CeThIr2P2 (P-3m1) by DFT (r2SCAN) → per-atom electron population of the occupied Th(5f) states 0.7, centre of gravity of the occupied Th 5f states with respect to the Fermi energy -2.04 eV, per-atom electron population of the occupied Ir(5d) states 8.0, centre of gravity of the occupied Ir 5d states with respect to the Fermi energy -3.12 eV, per-atom electron population of the occupied P(3p) states 3.5, centre of gravity of the occupied P 3p states with respect to the Fermi energy -4.17 eV
RbNaMnI₄ (P2₁/m) by r2SCAN+U+rVV10 → formation energy per atom -1.2 eV per atom
Cu₃ZnFe₄O₁₂ (Im3̄) by r2SCAN+U → per-atom electron population of the occupied Cu(3d) states 9.1, centre of gravity of the occupied Cu 3d states with respect to the Fermi energy -4.38 eV, per-atom electron population of the occupied Zn(3d) states 10, centre of gravity of the occupied Zn 3d states with respect to the Fermi energy -6.27 eV, per-atom electron population of the occupied Fe(3d) states 5.6, centre of gravity of the occupied Fe 3d states with respect to the Fermi energy -6.02 eV
α-CaAlF5 (C2/c) by GW (G0W0@r2SCAN) → computed min. direct gap 12.42 eV, VBM quasiparticle weight Z 0.83, quasiparticle weight at the conduction band minimum 0.91
NpRhIr₂B₂ (Cmmm) by DFT (r2SCAN) → computed band gap 0.0 eV
Ca₂RhPt₃Al₄ (P4̄m2) by DFT (r2SCAN) → modulus of rigidity (G) 37.4 GPa, elastic modulus 101 GPa, transverse contraction ratio 0.36, density 7.90 g cm⁻³, bulk modulus 117 GPa, Ranganathan–Ostoja-Starzewski anisotropy index 0.21
YNb₃Fe₈ (P3m1) by DFT (r2SCAN) → average atomic basin volume of yttrium from Bader analysis 13.6 Å3, average atomic basin volume of niobium from Bader analysis 16.0 Å3, average atomic basin volume of iron from Bader analysis 14.0 Å3
Ni₃Rh₂Ir₂ (C2/m) by DFT (r2SCAN) → formation energy per atom 0.0 eV per atom